gas-phase reaction TiF(NMe2)3 → TiF(NMe2)2 + NMe2
functional: ωB97M-V//PBE0-D3(BJ)
remark: not checked against measurements; unsure, as CCSD(T) disagrees
BDE at 298 K: 310.3 kJ mol⁻¹
Gibbs energy change on reaction at 298 K and 1 bar: 251 kJ mol⁻¹
Gibbs energy change on reaction at 500 K and 1 bar: 209 kJ mol⁻¹
Gibbs energy change on reaction at 700 K and 1 bar: 169 kJ mol⁻¹

the gas-phase reaction Co(SiH3)(CO)4 → Co(CO)4 + SiH3
functional: CCSD(T)//PBE0-D3(BJ)
remark: not checked against measurements; a large T1 diagnostic
BDE at 298 K: 250.9 kJ mol⁻¹

gas-phase reaction SiMe3(SiH3) → SiMe3 + SiH3
functional: r2SCAN-D4//PBE0-D3(BJ)
BDE at 298 K: 303.3 kJ mol⁻¹

gas-phase reaction Ga(OEt) → Ga + OEt
functional: PBE0-D3(BJ)
remark: not checked against measurements
BDE at 298 K: 377.3 kJ mol⁻¹
ΔS_rxn at 298 K and 1 bar: 125 J/(mol K)

gas-phase reaction TiCl4(NH2Me) → TiCl4 + MeNH2
functional: ωB97M-V//PBE0-D3(BJ)
remark: not checked against measurements
BDE at 298 K: 79.0 kJ mol⁻¹
Gibbs energy change on reaction at 298 K and 1 bar: 33 kJ mol⁻¹
Gibbs energy change on reaction at 500 K and 1 bar: 1 kJ mol⁻¹
Gibbs energy change on reaction at 700 K and 1 bar: -30 kJ mol⁻¹

the gas-phase reaction BCl → B + Cl
functional: ωB97M(2)//PBE0-D3(BJ)
remark: not checked against measurements
BDE at 298 K: 512.6 kJ mol⁻¹

gas-phase reaction Hf(OtBu)4 → Hf(OtBu)3 + OtBu
functional: ωB97M-V//PBE0-D3(BJ)
remark: not checked against measurements
BDE at 298 K: 503.2 kJ mol⁻¹
Gibbs energy change on reaction at 298 K and 1 bar: 448 kJ mol⁻¹
Gibbs energy change on reaction at 500 K and 1 bar: 407 kJ mol⁻¹
Gibbs energy change on reaction at 700 K and 1 bar: 366 kJ mol⁻¹

the gas-phase reaction ZnEt2(NHMe2) → ZnEt2 + HNMe2
functional: ωB97M(2)//PBE0-D3(BJ)
remark: not checked against measurements
BDE at 298 K: 44.9 kJ mol⁻¹

gas-phase reaction La(nPr)3 → La(nPr)2 + nPr
functional: ωB97M(2)//PBE0-D3(BJ)
remark: not checked against measurements
BDE at 298 K: 273.2 kJ mol⁻¹

gas-phase reaction LuI3 → LuI2 + I
functional: ωB97M-V//PBE0-D3(BJ)
remark: not checked against measurements
BDE at 298 K: 358.9 kJ mol⁻¹
Gibbs energy change on reaction at 298 K and 1 bar: 317 kJ mol⁻¹
Gibbs energy change on reaction at 500 K and 1 bar: 287 kJ mol⁻¹
Gibbs energy change on reaction at 700 K and 1 bar: 257 kJ mol⁻¹

gas-phase reaction BMe2Cl → BMeCl + Me
functional: ωB97M(2)//PBE0-D3(BJ)
remark: not checked against measurements
BDE at 298 K: 444.1 kJ mol⁻¹

gas-phase reaction Ta(NEt)(OH)3 → Ta(NEt)(OH)2 + OH
functional: r2SCAN-D4//PBE0-D3(BJ)
remark: not checked against measurements
BDE at 298 K: 515.1 kJ mol⁻¹